Calculated properties

With r²SCAN+rVV10, we obtain for Hf3NiN (space group Cmcm) an elastic bulk modulus of 188 GPa, a shear modulus of 104 GPa and an elastic modulus of 263 GPa.

With r²SCAN, we obtain for HfIrAs (space group Pnma) a magnetic moment per atom of 0.00 μ_B/atom.

Calculations on Na4GeS4 (space group P-42_1c) with r²SCAN yield a formation energy per atom of -1.14 eV per atom.

With r²SCAN+U, we obtain for SrPbV2O6 (space group I4mm) a maximum on-site magnetic moment of 0.71 μ_B, a net magnetization of 0.00 T and an energy by which FM order is favored over the best competing order of -28 meV per magnetic atom.

With r²SCAN, we obtain for RbEuAu3 (space group Imm2) a maximum on-site magnetic moment of 6.93 μ_B, a net magnetization of 0.63 T, a magnitude of the spin polarization at the Fermi level of 28 % and an energy by which FM order is favored over the best competing order of 11 meV per magnetic atom.

With r²SCAN, we obtain for CaGd2H6 (space group I4/mmm) an atomic volume of 12.5 Å³ per atom.

Calculations on NaMn4O8 (space group C2/m) with r²SCAN (remark: the magnetic order is undecided) yield a maximum on-site magnetic moment of 3.15 μ_B, a net magnetization of 0.07 T, a magnitude of the spin polarization at the Fermi level of 45 % and an energy by which FM order is favored over the best competing order of -42 meV per magnetic atom.

Calculations on BaBi2Ta2O9 (space group I4/mmm) with r²SCAN yield an optical dielectric constant calculated with r2SCAN of 5.58.

Calculations on LiBa4AsSe3 (space group P3m1) with r²SCAN yield a theoretical density of 4.77 g/cm³, an energy above the convex hull of competing phases of 18 meV atom⁻¹ and an atomization energy per atom of 4.21 eV per atom.

With HSE, we obtain for Cs2HfF6 (space group P-3m1) a computed band-gap energy of 9.58 eV.

Calculations on Fe6ZnGa (space group P4/mmm) with r²SCAN yield an atomic volume of 12.1 Å³ per atom.

With GGA-PBE, we obtain for Rb3NbSe4 (space group I-43m) a formation energy per atom of -1.10 eV per atom.

With DD-RSH-CAM with spin-orbit coupling, we obtain for zincblende MgSe a computed smallest vertical gap relative to the band gap Eg, both from DD-RSH-CAM of 0.00 eV.

Calculations on B7C2N7 (space group Fmm2) with GGA-PBE yield a magnetic moment per atom of 0.00 μ_B/atom.

With HSE, we obtain for CuAu2TaTe4 (space group P-42m) a computed band-gap energy of 1.41 eV.

With r²SCAN, we obtain for LiFePt3O8 (space group R-3m) a magnetic moment per atom of 0.00 μ_B/atom.